Computed values

According to DD-RSH-CAM with spin-orbit coupling, orthorhombic potassium magnesium telluride (K₂MgTe₂) in Ibam has a calculated DD-RSH-CAM minimum direct gap minus fundamental gap of 0.00 eV.
According to DD-RSH-CAM with spin-orbit coupling, rhombohedral strontium scandium oxide (Sr₃Sc₄O₉) in R3 has a calculated DD-RSH-CAM minimum direct gap minus fundamental gap of 0.06 eV.
According to DD-RSH-CAM with spin-orbit coupling, In3GaO6 in Ia-3 has a calculated DD-RSH-CAM minimum direct gap minus fundamental gap of 0.08 eV.
At the DD-RSH-CAM with spin-orbit coupling level, GaAl2N3 in Cmc21 shows a calculated DD-RSH-CAM minimum direct gap minus fundamental gap of 0.00 eV.
At the DD-RSH-CAM with spin-orbit coupling level, orthorhombic indium aluminum nitride (In₂AlN₃) in Cmc2₁ shows a calculated DD-RSH-CAM minimum direct gap minus fundamental gap of 0.00 eV.
At the DD-RSH-CAM with spin-orbit coupling level, rhombohedral yttrium bismuth oxide (YBiO₃) in R3c shows a calculated DD-RSH-CAM minimum direct gap minus fundamental gap of 0.11 eV.
According to DD-RSH-CAM with spin-orbit coupling, Mg2Ga2Te2S3 in P-3m1 has a calculated DD-RSH-CAM minimum direct gap minus fundamental gap of 0.93 eV.
At the DD-RSH-CAM with spin-orbit coupling level, Sc4Ge3O12 in P-1 shows a calculated DD-RSH-CAM minimum direct gap minus fundamental gap of 0.04 eV.